DFT results

Formula; Symmetry; Theory; Optical dielectric constant (real part, 633 nm); ε″(633 nm)
Ba2CuAsP; Cmc21; r²SCAN+rVV10; 5.4; 7.2
Ca3PdSi3; C2/m; r2SCAN; 8.2; 11
Sc2MgS; R-3m; r2SCAN; -0.33; 17
HfAu4; I4/m; r2SCAN; -3.1; 28
YCuGa; P-6m2; r2SCAN; -6.1; 14
Sc2Mg2Ag3Zn; P-4m2; r2SCAN; -5.3; 8.9
NbCu2Zn; P4/mmm; r2SCAN; -5.2; 11
RbBaAg2Te4; I4mm; r²SCAN+rVV10; 1.5; 0.71
Ag7In4Ga; C2/m; r2SCAN; -19; 23
Ti5Zn4Ga; P4/mmm; r2SCAN; 0.34; 18
CaY4In5; P4/mmm; r2SCAN; -3.9; 24
In2RhS4; Imma; r2SCAN; 6.8; 3.4
Pd2Be; I4/mmm; r2SCAN; -7.3; 16
Ag5Au7; C2/m; r2SCAN; -15; 2.3
AgAu4Al; Cmmm; r2SCAN; -16; 9.2
Mg2RuZn3; R-3m; r2SCAN; 5.7; 16